DFT results

cubic PbTiO3 [Pm-3m] was studied in WC, where its computed E_g (direct) equals 1.596 eV.
ZnSiO3 ilmenite (under uniaxial strain of +1.5% in the [1-100] direction) was studied in PBE0, where its computed E_g (direct) equals 6.331 eV.
Within BLYP, SiGe5N8 [Pm] (+3% biaxial strain in the (001) plane, other dimensions held) is found to have a computed E_g (direct) of 1.960 eV.
Within rSCAN, SrAl2Se4 [Cccm] is found to have a computed E_g (direct) of 3.706 eV.
Within HSE06@PBE, Ga2BAs3 [Imm2] (-2% equibiaxial strain in (010)) is found to have a computed E_g (direct) of 1.407 eV.
KLaTi2O6 [Pmm2] was studied in DFT-PBEsol, where its computed E_g (direct) equals 2.083 eV.
Within DFT-PBE, ZrSi3O8 [C2] is found to have a computed E_g (direct) of 5.249 eV.
Within HSE06+D3(BJ), CdZnSeTe [P3m1] is found to have a computed E_g (direct) of 1.555 eV.
Within PBE+D3(BJ), ordered AlSe0.5S0.5 [P-6m2] (+0.8% equibiaxial strain in (0001)) is found to have a computed E_g (direct) of 2.250 eV.
Within DFT-HSE06, Pb5STe4 [I4/mmm] (+1.5% biaxial strain in the (001) plane) is found to have a computed E_g (direct) of 0.987 eV.
In experiments on BaTiO3 (Pm-3m), the band gap is 3.41 eV (thermal gap from high-temperature equilibrium conductivity (above 600 C), conductivity minimum vs PO2). Within RPBE, cubic BaTiO3 is found to have a computed E_g (direct) of 1.926 eV.
Within DFT-PBE, ScLaLuAlO6 [R3] is found to have a computed E_g (direct) of 4.668 eV.
Within r²SCAN+rVV10, ordered Mo0.75W0.25Se2 [Imm2] is found to have a computed E_g (direct) of 1.381 eV.
Within WC, PbSb2O6-type CaSb2O6 [P-31m] (+2.4% biaxial strain in the (10-10) plane, other dimensions held) is found to have a computed E_g (direct) of 2.692 eV.
Within DFT-r2SCAN, Hf2SnSiO8 [I-4m2] (+1.5% equibiaxial strain in (100)) is found to have a computed E_g (direct) of 3.966 eV.
Within HSE06@PBE, GeSiN2O [P2_1] is found to have a computed E_g (direct) of 5.177 eV.